{"compound": "ordered Ge0.2Si0.8", "space_group": "C2/m", "method": "PET-OMAD-S (machine-learned potential)", "shear modulus (Hill average) [GPa]": 48.20, "Young's modulus (Hill average) [GPa]": 121.2, "Poisson's ratio (Hill average)": 0.257, "Vickers hardness (empirical estimate) [GPa]": 7.278, "longitudinal speed of sound in a polycrystal [km/s]": 7.014, "transverse speed of sound in a polycrystal [km/s]": 4.009, "lab value": "Ge0.2Si0.8 (alloy, Fd-3m): Young's modulus = 141 GPa (polycrystal, n-type, ball milled, spark plasma sintered, nanoindentation), Poisson's ratio = 0.235 (polycrystal, n-type, ball milled and hot pressed), nanoindentation hardness = 13.7 GPa (polycrystal, n-type, spark plasma sintered)"}
{"compound": "YHBrI", "space_group": "P63mc", "system": "under uniaxial strain of -1% in the [0001] direction", "method": "DFT-LDA", "volume [Å³/atom]": 22.4}
{"compound": "Ti4WIr3", "space_group": "I4/mmm", "method": "DFT-LDA", "remark": "doubtful: it includes the strain energy of another functional's geometry", "formation energy [eV/atom]": -0.76}
{"compound": "InB3AsBi3", "space_group": "Amm2", "method": "r2SCAN meta-GGA", "formation energy [eV/atom]": 0.57}